Calculations on the reaction Ru(acac)2(CO)2* + O* → Ru(acac)(CO)2* + CH3C(O)2CHC(CH3)O* on Ru(0001) (acac: acetylacetonate) with optB88-vdW//rev-vdW-DF2 (remark: this method puts whole depositions too far uphill) yield a ΔE_rxn (species adsorbed separately) of -0.37 eV.
Calculations on the reaction As (adatom) + Ge (top layer) → As (top layer) + Ge (adatom) (an adatom's exchange into the top layer) on clean Si(001)-2×1, with its top layer of Ge (2.36 nm² cell) with RPBE//r2SCAN+rVV10 (remark: not checked against measurements) yield a reaction energy (negative = exothermic) of -0.32 eV and an energy of reaction to the product, lowest-energy site found of -0.40 eV.
Calculations on the reaction SiMe3(NMe2) → SiMe3* + NMe2* (SiMe3(NMe2) = (dimethylamino)trimethylsilane) on amorphous Ta2O5 with 4.7 OH per nm² (1.27 nm² cell) with r2SCAN+rVV10 (remark: not checked against measurements; one patch of a glass that a learned potential made; the slab has a lower form) yield a reaction energy with the products still adsorbed, referenced to the separated reactants of -1.34 eV.
With optB88-vdW//rev-vdW-DF2, we obtain for Ti(NH₂)F₃(ads) → Ti(NH₂)F₂(ads) + F(ads) on TiN(100) with mixed N/Ti termination (remark: this method puts whole depositions too far uphill) a ΔE_rxn (species adsorbed separately) of 1.27 eV.
With RPBE//rev-vdW-DF2, we obtain for MoOBr₂* → MoBr₂* + O* on the Mo/N-terminated β-Mo₂N(001) surface (remark: this method puts whole depositions too far uphill) a ΔE_rxn (species adsorbed separately) of 0.32 eV.
With HSE06-D3(BJ)//r2SCAN+rVV10 with a ωB97M-V cluster correction, we obtain for the reaction MoF5* + H2 → MoHF4* + HF on amorphous Si3N4 with 4.3 NH2 and 4.3 NH per nm², carrying the product of N-H* + MoF6 → N-MoF5* + HF (1.16 nm² cell) (remark: not checked against measurements; its edge-sharing tetrahedra may be unusually reactive; one patch of a glass that a learned potential made; the precursor's own reaction is doubtful; the slab has a lower form) a reaction energy with the products still adsorbed, referenced to the separated reactants of 0.47 eV, an overall energy change of reaction from isolated reactants to isolated products of 1.10 eV and an E_des of the gaseous product of 0.64 eV.
With ωB97M-V//r2SCAN+rVV10 with a CCSD(T) cluster correction, we obtain for the etch step (*Si)SiBr3 → *SiBr + SiBr2(g) (SiBr2 leaving) on Si(111) with one H on each top Si atom (periodic surface cell, 1.15 nm² in area) (remark: r2SCAN+rVV10 missed its lab check on desorption) a reaction energy to the separated products of 1.78 eV and a desorption energy of the volatile product of 0.32 eV.
With optB88-vdW//rev-vdW-DF2, we obtain for EtCpH* → EtCp* + H* on the Rh(111) surface (EtCpH: 1-ethylcyclopentadiene) (remark: not checked against measurements) a ΔE_rxn (species adsorbed separately) of -0.53 eV.
Calculations on dissociation of cyclo[CH(SiI₃)CHCHCHCH]* into cyclo[CH(SiI₂)CHCHCHCH]* and I* on the Ru/Si-terminated (110) slab of CsCl-type RuSi with RPBE//rev-vdW-DF2 (remark: not checked against measurements) yield a ΔE_rxn (species adsorbed separately) of -1.21 eV.
Calculations on SiH* → H* + Si* on Si-terminated tetragonal MoSi₂(112) with rev-vdW-DF2 (remark: not checked against measurements; the surface itself rearranges) yield a ΔE_rxn (species adsorbed separately) of -0.40 eV.
With RPBE//rev-vdW-DF2, we obtain for c-[C(CHCH₂)CHCHCHCHCH]* + O* → c-[C(CHCH)CHCHCHCHCH]* + OH* on Mo(110) (remark: not checked against measurements) a ΔE_rxn (species adsorbed separately) of 0.89 eV.
With rev-vdW-DF2, we obtain for the reaction Ir(C2H4)2(Cp)* → Ir(cyclo[CCHCHCHCH])(C2H4)2* + H* on Ir(111) (remark: this method puts whole depositions too far uphill) a ΔE_rxn (species adsorbed separately) of -2.71 eV.
Calculations on the reaction AlCpCl* → AlCl* + (Cp)* on Al-terminated RuAl(100) with r2SCAN+rVV10//rev-vdW-DF2 (remark: this method puts whole depositions too far uphill) yield a ΔE_rxn (species adsorbed separately) of 0.47 eV.
With r2SCAN+rVV10//rev-vdW-DF2, we obtain for the reaction Ti(CH3CH(CH3)O)(CH3C(CH3)O)* → Ti(CH3CH(CH3)O)* + CH3C(CH3)O* on Al-terminated γ-TiAl(110) (remark: this method puts whole depositions too far uphill; the energy of spin polarization is rev-vdW-DF2's; the slab's lower magnetic state isn't used) a ΔE_rxn (species adsorbed separately) of 0.84 eV.
With RPBE//rev-vdW-DF2, we obtain for the reaction dmap* + NH3* → Hdmap* + NH2* on Cu(111) (Hdmap: 1-dimethylamino-2-propanol, dmap: 1-dimethylamino-2-propoxide) (remark: not checked against measurements) a ΔE_rxn (species adsorbed separately) of 0.59 eV.
Calculations on the reaction SiCH3* → CH3* + Si* on Si-terminated C54-TiSi2(111) with RPBE//rev-vdW-DF2 (remark: not checked against measurements; the surface itself rearranges) yield a ΔE_rxn (species adsorbed separately) of 0.35 eV.